First-principles data

Calculations on oxygen-site carbon in monoclinic zirconium(IV) oxide (P21/c) (O site surrounded by 4 Zr atoms averaging 2.21 Å away, m_tot(q = 0) = 0 μB, m_tot(q = -1) = 1 μB, q = 0 not in its ground-state configuration) with r2SCAN (remark: one charge is never the lowest (negative U); a lower electronic state was found; such energies were too low in their lab check) yield a Franck-Condon photoionization energy for electron release from charge -1 of 3.93 eV.
With DD-r²SCAN, we obtain for Pt on Si's site next to interstitial F in diamond cubic Si (Fd-3m) (net spin 1 μB at charge 0 and 0 μB at charge -1, in a metastable form at charge -1) (remark: such values missed their lab check) a Franck-Condon photoionization energy for electron release from charge -1 of 0.31 eV, a classical (Franck-Condon) emission energy for radiative hole capture at charge -1 of 0.84 eV and a vertical valence-band-to-defect transition energy, initial charge 0 of 1.10 eV.